Computed values

We ran PBE on the (11-20) surface of CuAl3 (R-3m) (4.3 Å film) and found that its surface energy σ is 1.05 J/m2.
When the (100) surface of Au3In (Pmmn) (7.1 Å film) is calculated with PET-OMat-S (machine-learned potential), the surface energy σ is 0.54 J/m2.
When the (0 1 0) facet of TiSiO₄ (Cmmm) (9.4-Å-thick slab) is calculated with MACE-MPA-0 (machine-learned potential), the surface energy σ is 0.92 J/m2.
We ran SevenNet-0 (machine-learned potential) on the (1 0 1) facet of Co₂B (I4/mcm) (8.1-Å-thick slab) and found that its surface energy σ is 2.29 J/m2.